Computed values

PBEsol+DMFT run on Fe1 Ir1 Pt1 V1 [Pmmm, no. 47], osmium dopant on an iron site (Os_{Fe}), 1 in every 8 substituted finished: maximum long-time d-shell magnetic moment in the paramagnetic phase = 1.398 μB, instantaneous d-shell moment (maximum over sites) = 2.227 μB
DFT-LDA run on C2 Cu1 N3 [Cmcm, no. 63], iridium dopant on a copper site (IrCu), 1 in every 6 substituted (remark: doubtful: the moment doesn't fit the electron count, so bands are partly filled on this k-mesh) finished: M_tot per cell = 1.875 μB, highest spin magnetic moment among all atomic sites = 1.071 μB
DFT (PBEsol) run on (010)-oriented Au1 Ba2 Cu1 surface [Amm2, no. 38], 9.1-Å-thick slab finished: average nearest-neighbor distance = 2.912 Å, height difference between the highest and lowest nuclei in the film = 6.915 Å, smallest interatomic separation = 2.621 Å
DFT (PBEsol) run on (001)-oriented Eu1 Ga1 surface [C2/m, no. 12], 10.5-Å-thick slab (remark: doubtful) finished: density of states within about 0.2 eV of the Fermi energy = 1.448 states/eV per atom
r2SCAN meta-GGA run on Au3 Ti1 Zn2 [P4/mmm, no. 123], magnesium dopant on a zinc site (MgZn), 1 in every 8 substituted finished: a-axis lattice constant = 3.075 Å, length of lattice vector c = 10.29 Å, mean dopant–neighbour distance over the 14 closest atoms = 2.952 Å, relative change in volume per atom = 0.881 %
BEEF-vdW run on TaSe2 [P-6m2] finished: density of states within about 0.4 eV of the Fermi energy = 0.663 states/eV per atom
r²SCAN+D3(BJ) run on (11-20)-oriented Cl2 Fr1 K1 surface [R-3m, no. 166], 9.3-Å-thick slab finished: surface energy = 0.3 J m-2
HISS run on (10-11)-oriented Ag1 Co2 Sn4 surface [R-3m, no. 166], 7.1-Å-thick slab finished: work function Φ = 4.5 eV